Q: What does ωB97M(2) with measured sublimation enthalpies give for the reaction Ir(EtCp)(CO)2(g) → Ir(s) + 19/20 cyclo[C(CHCH3)CHCHCHCH](g) + 2 CO(g) + 7/20 CH4(g) (remark: the same calculation in ωB97M-V missed its lab check)?
A: The change in enthalpy on reaction, ΔH, at 298 K is 2.37 eV.

Q: What does scalar-relativistic PBE0 give for a neutral He atom interacting with a neutral Nb atom in vacuum (lowest state found, referenced to the free atoms) (remark: not checked against measurements)?
A: The interaction energy at a separation of 2.2 Å is 0.078 eV.

Task: estimate the B2GP-PLYP-D3(BJ)//ωB97X-D3(BJ) result for the reaction TaO$_{2}$Br(g) + e⁻ → TaO$_{2}$(g) + Br⁻(g) (remark: not checked against measurements).
Answer: thermochemical threshold E$_{th}$(0 K) 0.74 eV

Q: What does CCSD(T)//PBE0-D3(BJ) give for the gas-phase reaction Mg(OMe)2 + H2O → Mg(OH)(OMe) + MeOH (remark: not checked against measurements)?
A: The enthalpy of reaction at 298 K is 1.5 kJ/mol.

Q: What does HSE06 on r²SCAN+rVV10 geometries give for an isolated AlN(110) slab of 3 cation planes built from the B1 (Fm-3m) phase (nothing adsorbed on either face) (remark: not checked against measurements)?
A: The energy of the crystal that it was cut from relative to the bulk wurtzite (P63mc) phase is 313.3 meV per cation.

Task: estimate the PBEsol result for the band of the Ge-H stretch of GeH bonded to three Ge (one mode per cell) at the reacting site before the step Ge-H* + HfCl4 → Ge-HfCl3* + HCl on hydrogen-terminated germanium (111) with one hydrogen atom on every surface atom (1.2 nm² surface cell) (remark: not checked against measurements).
Answer: infrared intensity per cell for polarization perpendicular to the surface 21 km/mol

Q: What does rev-vdW-DF2//r²SCAN+rVV10 give for the reaction Si2H6(g) → Si2H5* + H* (dissociative adsorption) at the two atoms of one dimer (bare Si and bare Si) on Si(001)-(2×1) with all other surface sites capped by H (2.36 nm² supercell) (remark: not checked against measurements)?
A: The reactant adsorption energy (negative if bound) is -0.43 eV and the reaction energy relative to the separated reactants is -2.32 eV.

Task: estimate the PBEsol result for a 6-atom Cu cluster on bare GaAs(110) (lowest form found, unreacted with the surface) (remark: the same calculation in r2SCAN+rVV10 missed its lab check; may include a change of the surface itself; an atom lies within the surface; a larger cell may hold a lower, longer shape; rests on an intact structure that is metastable against reacting with the surface).
Answer: energy cost of splitting off one atom as an isolated adatom 0.68 eV

Q: What does transition-state theory on rev-vdW-DF2//r²SCAN+rVV10 give for the reaction [C5H4N]* + RuCp2 → C5H5* + [C5H4N]Ru(C5H5)* (RuCp2 = bis(cyclopentadienyl)ruthenium) at a full inhibitor layer of pyridine (bound by pyridine → C5H4N* + ½ H2; 4.5 per nm²) on bare TiN(100) slab (1.78 nm² supercell, gas pressure 10 Pa) (remark: not checked against measurements; from a constrained structure, not a true saddle; with estimated vibrations)?
A: The log10 of the first-order rate constant for reaction of the adsorbed species, in s⁻¹, at 250 °C is -46.2.

Q: What does ωB97X-D3(BJ) give for gaseous NMe2Pr (name: N,N-dimethylpropylamine)?
A: The minimum C-H bond length is 1.100 Å, the longest bonded C–H distance is 1.115 Å, the bonded C–C distance is 1.529 Å, the minimum C-N bond length is 1.452 Å and the longest bonded C–N distance is 1.459 Å.

Q: What does rev-vdW-DF2 give for MoOCl$_{4}$ on a tetragonal MoSi$_{2}$(110) surface terminated by both Mo and Si atoms?
A: The ZPE change on adsorption is 0 eV, the net adsorbate charge (Bader partitioning of the electron density) is -1.46 e, the adsorbate-induced work function change, one adsorbate per 1.25 nm² is 1.39 eV and the highest-frequency harmonic mode of the adsorbate is 640 1/cm.

Task: estimate the r²SCAN result for an In atom (neighbours O at 2.08, 2.14, 2.18, 2.19 and 2.27 Å; H at 1.90 Å; nearest metal Ga at 2.98 Å; 1.9 Å from the defect) at an O vacancy holding two H (charge 0; as two H on metals; the missing O was bonded to 3 In and 1 Zn; nearest metals In at 1.8 Å, Zn at 2.0 Å, In at 2.2 Å, In at 2.6 Å and Ga at 3.5 Å) in amorphous InGaZnO4 (remark: such values missed their lab check, which had only other elements; a learned potential made the glass; includes a lasting rearrangement of the glass).
Answer: C_Q(¹¹⁵In) -154 MHz and EFG tensor asymmetry 0.63

Q: What does PBEsol give for W_6 on bare wz-ZnO(10$\bar{1}$0) (unreacted on the surface) (remark: the same calculation in r2SCAN+rVV10 missed its lab check; a larger cell may hold a lower, longer shape; rests on an intact structure that is metastable against reacting with the surface; the flat form isn't level)?
A: The energy of the heaped or upright form less the flat-lying form is -1.78 eV.

Task: estimate the ωB97M-V//ωB97X-D3(BJ) result for gaseous AlH(SiH3) (name: hydrido(silyl)aluminium).
Answer: Al 3p weight in the excess-electron MO of the relaxed anion 45 %, Al 3s weight in the excess-electron MO of the relaxed anion 31 %, Si 3p weight in the excess-electron MO of the relaxed anion 9 %, H 1s weight in the excess-electron MO of the relaxed anion 8 %, residual weight of the relaxed anion's extra-electron orbital after projecting out the occupied free-atom shells 5 % and root-mean-square radius of the excess electron's orbital at the optimized anion geometry 2.2 Å

Task: estimate the ωB97M-V//ωB97X-D3(BJ) result for the gas-phase dissociation LaH(OMe)2⁻ → LaH(OMe) + OCH3⁻ (remark: not checked against measurements).
Answer: dissociation energy D_0 3.77 eV

Q: What does RPBE give for the Ir/TaN/Ir via interface, fcc Ir(111) on both sides, with 3 atomic planes of Ta-terminated rock-salt TaN(111) (bottom-to-top order, 4:3:4 commensurate interface supercell (surface cells per layer), max. strain 0.7%, layer-to-layer twist of close-packed rows 30°, then 30°, top and bottom electrodes aligned) (remark: the same calculation in r2SCAN missed its lab check; an idealized interface)?
A: The adhesion energy per unit area at the upper Ir/TaN interface is 5.37 J/m^2.

Task: estimate the r²SCAN+rVV10 result for a full inhibitor layer of butylamine (bound by BuNH2 → C4H10N* + ½ H2) on W(110) (clean surface) (supercell area 1.48 nm², surface density 6.1 molecules per nm²) (remark: this form may be reached only by further steps).
Answer: maximum opening diameter after the weakest-bound molecule is lost 0.4 Å, vdW surface coverage fraction 1, largest opening diameter 0.0 Å and average layer height above the surface, taken at the molecules' uppermost atoms 7.3 Å

Q: What does r²SCAN+rVV10 give for ZrO$_{2}$ + 6.25 at.% Sc (cation basis), orthorhombic Pbca, antipolar, with 1.56% of O sites empty to balance the dopant charge (Zr$_{30}$Sc$_{2}$O$_{63}$ SQS supercell, one configuration, matched to the polar phase's (001) plane at +1% biaxial strain, own lowest-energy orientation)?
A: The CN_eff(Sc) is 6.3, the average bond length of Sc is 2.151 Å, the CN_eff(Zr) is 6.7, the average bond length of Zr is 2.151 Å, the CN_eff(O) is 3.4 and the average bond length of O is 2.149 Å.

Q: What does CCSD(T)//ωB97X-D3(BJ) give for the reaction FeH$_{2}$(g) + e⁻ → FeH(g) + H⁻(g) (remark: not checked against measurements; spin-contaminated)?
A: The thermochemical threshold E$_{th}$(0 K) is 2.28 eV.

Q: What does HSE06 on r²SCAN geometries give for an O vacancy (charge +1; the missing O was bonded to 3 Ga; nearest metals Ga at 1.8 Å, Ga at 1.8 Å, Ga at 2.6 Å, Ga at 3.5 Å and Ga at 3.5 Å) in amorphous Ga-Zn mixed oxide with a molar Ga-to-Zn ratio of 2:1 (remark: not checked against measurements; a learned potential made the glass; this form is never the stable one in HSE06)?
A: The rms width of the whole ESR spectrum from In, Ga and H hyperfine coupling is 98.1 mT, the second-moment width √M$_{2}$ of the full In, Ga and H ESR hyperfine envelope omitting the nucleus with the largest share of M$_{2}$ is 9.7 mT and the unpaired-spin participation ratio relative to the cell size (about 170 atoms) is 0.028.

Task: estimate the DD-RSH-CAM result for B$_{\mathrm{i}}$ in alpha-Si$_{3}$N$_{4}$ (No. 159) (remark: a lower state may be missing; a charge may not be stable; an unsure finite-size correction; the carriers may be the host's own; this method missed its lab check).
Answer: ε(3−/5−) − E$_{v}$ 7.08 eV and E$_{c}$ − ε(3−/5−) 0.17 eV

Q: What does rev-vdW-DF2 give for an adlayer of AlCl on the Al termination of Al$_{3}$Ta(110) (supercell area of 1.4 nm²) (remark: at best metastable in rev-vdW-DF2)?
A: The work function Φ at 0.7 nm⁻² is 4.42 eV, the work function Φ at 7.2 nm⁻² is 5.49 eV, the mean Bader charge per adsorbate at 7.2 per nm² is -0.12 e, the work function Φ at 10.8 nm⁻² is 6.01 eV, the work function Φ at 11.5 nm⁻² is 5.59 eV and the mean Bader charge per adsorbate at 11.5 per nm² is -0.05 e.

Task: estimate the TASK on r²SCAN geometries result for the extrinsic stacking fault (ESF) on (111) in cubic SiC (No. 216) (image separation of 48 Å) (remark: not checked against measurements).
Answer: calculated E$_{g}$ without the fault 1.994 eV

Q: What does r²SCAN give for the Σ51 (117)[1-10] symmetric tilt grain boundary in rock-salt TiC?
A: The shortest C–C interatomic distance is 1.39 Å, the minimum C–Ti separation is 1.99 Å and the shortest Ti–Ti interatomic distance is 2.87 Å.

Q: What does PBEsol give for o-HfO$_{2}$ (Pca2₁, polar) with 1.56% of O sites vacant and uncompensated ((111) layer strained -2% along both in-plane axes, Hf$_{32}$O$_{63}$ cell, single ferroelectric domain, long axis labeled 1, polarized along axis 3 relative to the fluorite structure) (remark: not checked against measurements)?
A: The elastic constant C$_{44}$ is 94 GPa, the elastic constant C$_{55}$ is 102 GPa and the elastic constant C$_{66}$ is 144 GPa.

Task: estimate the r²SCAN-D4//rev-vdW-DF2 result for gaseous W2Cl8O2 in the saturated vapor over solid WOCl4 (chain structure, space group I4, 1 formula unit per primitive cell) (remark: the same calculation in rev-vdW-DF2 missed its lab check on differences between like compounds; melting and decomposition are ignored).
Answer: mole fraction in the saturated vapor at a total pressure of 1 Torr 1.9e-05

Task: estimate the r²SCAN result for the fcc Au Σ9 (111)/($\bar{1}$$\bar{1}$5) [1$\bar{1}$0] asymmetric tilt GB (remark: may depend on the cell's size).
Answer: distance from the center of the largest interstitial hole to the nearest nucleus 2.21 Å

Q: What does RPBE//rev-vdW-DF2 give for the reaction IrF$_{2}$* + H* → IrF* + HF* on the Al/Ir-terminated IrAl(110) surface (remark: the surface itself rearranges; a lower path, on which other bonds change too, may exist; only an estimate, as no saddle converged; further bonds break past the saddle)?
A: The activation barrier from reactants adsorbed at infinite separation is 1.53 eV.

Q: What does rev-vdW-DF2//r²SCAN+rVV10 give for Sn(NMe2)4 adsorbed on amorphous SiO2 with 4.1 OH per nm² (coverage 0.69 per nm², reacted: SnC8H25N4 (with H from the surface, on O)) (remark: the same calculation in r2SCAN+rVV10 missed its lab check; one small patch, and a learned potential made the glass; the surface is metastable, as it has a lower form; other products may be lower)?
A: The reactive adsorption energy relative to the gas-phase molecule (negative = exothermic) is -1.97 eV.

Q: What does HSE06 on r²SCAN geometries give for an O atom (bonded to 3 In and 1 Zn; 3.38 Å from the defect) at interstitial H (charge +1; as a hydroxyl; nearest metals Zn at 2.2 Å, Ga at 2.5 Å, In at 2.7 Å, In at 2.7 Å and In at 2.7 Å) in amorphous phase of In-Ga-Zn-O with 5:1:3 cation stoichiometry (remark: such values missed their lab check; a learned potential made the glass; the structure isn't a minimum in HSE06)?
A: The electric quadrupole coupling constant C_Q of the O-17 nucleus is 2.14 MHz.

Task: estimate the HSE06 result for interstitial Cl in C (Fd-3m) (in the lowest form on its migration path) (remark: the same calculation in r2SCAN missed its lab check).
Answer: lowest principal value of the defect elastic dipole, q = -1, Fermi energy at the valence-band maximum (expansion positive) 17.8 eV, intermediate principal value of the force dipole tensor (elastic dipole, positive for dilation of the crystal) in the -1 charge state, E$_{F}$ at the valence band top 70.8 eV and P$_{1}$ in the -1 charge state for E$_{F}$ = E$_{v}$ (elastic dipole principal values ordered P$_{1}$ ≥ P$_{2}$ ≥ P$_{3}$, positive for dilatation of the crystal) 70.9 eV

Task: estimate the r²SCAN+rVV10 result for a T-phase (P42/nmc) HfO$_{2}$ (101) film with 8 layers of metal ions and vacuum on both sides (indices w.r.t. 3.6×3.6×5.2 Å cell, O swapped for 2 F on both sides, 4× per side per 45 Å²) (remark: not checked against measurements; it may have no barrier to the lower form; only metastable).
Answer: mean bond length of F bound to 1 cation (at the face with the lower vacuum level) 1.87 Å, mean Bader charge of F bound to 1 cation (at the face with the lower vacuum level) -0.64 e, avg. F bond length (F CN = 2, lower-E$_{vac}$ side) 2.14 Å, average net charge from Bader partitioning for fluorine bonded to 2 cations at the surface with the lower vacuum energy level -0.75 e, avg. F bond length (F CN = 3, lower-E$_{vac}$ side) 2.25 Å and average net charge from Bader partitioning for fluorine bonded to 3 cations at the surface with the lower vacuum energy level -0.77 e